MeSH adsorbed on amorphous SiO2 with 4.1 Si-CH3 per nm², coverage 0.69 per nm², intact by ωB97M-V//r2SCAN+rVV10 (remark: not checked against measurements; one small patch, and a learned potential made the glass) => adsorption energy, defined as E(adsorbate/surface) − E(surface) − E(free adsorbate) -0.52 eV
SiH(NMe2)3 adsorbed on β-Si3N4(0001) with 6.0 F and 6.0 NH per nm², 0.67 intact molecules per nm² by RPBE-D3//r2SCAN+rVV10 (remark: not checked against measurements) => adsorption energy, defined as E(adsorbate/surface) − E(surface) − E(free adsorbate) -0.62 eV
CH2CHCHCCH2 adsorbate on Mo(111) by rev-vdW-DF2 (remark: this method missed its lab check) => energy of adsorption (negative = exothermic) -3.63 eV, formation energy referenced to gas-phase CH4 and H2 3.55 eV
GaCl3 on a Si(100)-(2×1) slab whose dimers each hold one OH and one H, with all OH on the same side of the row, 0.85 intact molecules per nm² by rev-vdW-DF2//r2SCAN+rVV10 (remark: not checked against measurements; counts from the monomer, though the vapour can be largely dimers) => adsorption energy, defined as E(adsorbate/surface) − E(surface) − E(free adsorbate) -1.36 eV
SiMe3Cl adsorbed on amorphous HfO2 with 6.7 F per nm², 0.84 intact molecules per nm² by RPA+rSE@PBEsol//r2SCAN+rVV10 (remark: not checked against measurements; one small patch, and a learned potential made the glass; the surface is metastable, as it has a lower form) => adsorption energy, defined as E(adsorbate/surface) − E(surface) − E(free adsorbate) -0.93 eV
adsorbed SF6 on the O-terminated TiN(111) surface, where O fully occupies the next N layer and every third O carries one H, 1.08 intact molecules per nm² by r2SCAN+rVV10 in VASP (remark: not checked against measurements; an idealized termination; at best metastable, as a reacted form is lower in r2SCAN+rVV10) => adsorption energy, defined as E(adsorbate/surface) − E(surface) − E(free adsorbate) -0.31 eV
MoOCl4 on clean α-Al2O3(0001), 0.73 intact molecules per nm² by RPA+rSE@PBEsol//r2SCAN+rVV10 (remark: not checked against measurements; partly dissociated, with a bond stretched by over 18%; a bond of the surface opens) => adsorption energy, defined as E(adsorbate/surface) − E(surface) − E(free adsorbate) -2.91 eV
H2S/m-ZrO2(-111), hydroxylated (terminal OH: 2.3 nm⁻², bridging OH: 2.3 nm⁻², H2O: 2.3 nm⁻²), 0.75 intact molecules per nm² by RPBE-D3//r2SCAN+rVV10 (remark: not checked against measurements) => adsorption energy, defined as E(adsorbate/surface) − E(surface) − E(free adsorbate) -0.53 eV
InMe3 adsorbed on bare wurtzite ZnO(10-10), 0.75 intact molecules per nm² by ωB97M-V//r2SCAN+rVV10 (remark: not checked against measurements; partly dissociated, with a bond stretched by over 18%; at best metastable, as a reacted form is lower in r2SCAN+rVV10) => adsorption energy, defined as E(adsorbate/surface) − E(surface) − E(free adsorbate) -1.85 eV
adsorbed SiCl3F on Si-terminated CoSi2(111) by RPBE//rev-vdW-DF2 (remark: the same calculation in rev-vdW-DF2 missed its lab check) => energy of adsorption (negative = exothermic) 0.22 eV, formation energy with HF(g), SiH4(g), HCl(g) and H2(g) as reference species -3.00 eV
TiCl4 adsorbed on chlorinated rutile TiO2(110), with 2.6 terminal Cl and 2.6 bridging Cl per nm², coverage 0.87 per nm², intact by RPBE-D3//r2SCAN+rVV10 (remark: not checked against measurements; depends on the slab's thickness) => adsorption energy, defined as E(adsorbate/surface) − E(surface) − E(free adsorbate) -0.35 eV
PH3 adsorbed on bare Si0.5Ge0.5(100), with buckled dimers (p(2×2)), coverage 0.82 per nm², intact by rev-vdW-DF2//r2SCAN+rVV10 (remark: the same calculation in r2SCAN+rVV10 missed its lab check; one random arrangement of the alloy) => adsorption energy, defined as E(adsorbate/surface) − E(surface) − E(free adsorbate) -1.05 eV
CH2CCH2/RhSi(011) (MnP-type, Si-terminated, axes b < a < c) by RPBE//rev-vdW-DF2 (remark: the same calculation in rev-vdW-DF2 missed its lab check) => energy of adsorption (negative = exothermic) -0.94 eV, formation energy referenced to gas-phase CH4 and H2 3.91 eV
BH3 on acac-precovered Rh(111) (1.9 acac/nm²), 1.57 nm² cell, acac: acetylacetonate by rev-vdW-DF2 (remark: this method missed its lab check on clean surfaces) => energy of adsorption (negative = exothermic) -2.55 eV
SiMe3(NMe2) adsorbed on fluorinated β-Ga2O3(010), with 2.9 terminal F and 8.7 bridging F per nm², coverage 0.73 per nm², intact by ωB97M-V//r2SCAN+rVV10 (remark: not checked against measurements; the surface is metastable, as it has a lower form) => adsorption energy, defined as E(adsorbate/surface) − E(surface) − E(free adsorbate) -1.85 eV
NO adsorbed on N-terminated ε-TaN(10-11) by RPBE//rev-vdW-DF2 (remark: the same calculation in rev-vdW-DF2 missed its lab check) => energy of adsorption (negative = exothermic) -3.59 eV, formation energy (gas-phase references: NH3, H2O, H2) 0.50 eV
N2O adsorbed on Ru(0001) precovered with 1.3 dmpd per nm², 1.59 nm² cell, dmpd: 2,4-dimethylpentadienyl by rev-vdW-DF2 (remark: this method missed its lab check on clean surfaces) => energy of adsorption (negative = exothermic) -1.50 eV